First-principles data

As_Ga in β-gallium oxide (neutral defect on the octahedrally coordinated Ga site) was studied in DFT-HSE06, where its distance from As to O (the 2 nearest O) equals 1.90 Å, its stretching force constant between As and O (the 2 nearest O) equals 6.9 eV/Å², its distance from As to O (the 3rd nearest O) equals 1.98 Å, its stretching force constant between As and O (the 3rd nearest O) equals 2.7 eV/Å², its distance from As to O (the 4th nearest O) equals 2.25 Å and its stretching force constant between As and O (the 4th nearest O) equals -0.6 eV/Å².
Within DFT-r2SCAN, As_O in monoclinic hafnium oxide [P21/c] (O site with CN = 3, charge q = -1, As off-site in the optimized geometry) is found to have a distance from As to O (the 2nd nearest O among the neighbors of As and of its starting site) of 2.98 Å and a stretching force constant between As and O (the 2nd nearest O among the neighbors of As and of its starting site) of 2.5 eV/Å².
As on Zn's site in ZnInGaO4 [R3m] (ordered model, charge +1) was studied in DFT-PBEsol (remark: its small supercell probably lowers the symmetry; rough, as it relaxed to another structure than r2SCAN's; that move may be an artifact of one k-point), where its distance from As to O (the 4th nearest O) equals 2.27 Å, its stretching force constant between As and O (the 4th nearest O) equals 1.1 eV/Å², its distance from As to O (the 5th nearest O) equals 2.37 Å and its stretching force constant between As and O (the 5th nearest O) equals -1.3 eV/Å².
As_Mg in magnesium oxide (defect charge of +1) was studied in DFT-HSE06, where its distance from As to O (the 6 nearest O) equals 2.12 Å and its stretching force constant between As and O (the 6 nearest O) equals 0.0 eV/Å².
As on Ge's site in rutile GeO2 [P42/mnm] (charge +1) was studied in DFT-PBEsol, where its distance from As to O (the 4 nearest O) equals 1.85 Å, its stretching force constant between As and O (the 4 nearest O) equals 8.0 eV/Å², its distance from As to O (the 5th to 6th nearest O) equals 1.88 Å and its stretching force constant between As and O (the 5th to 6th nearest O) equals 4.9 eV/Å².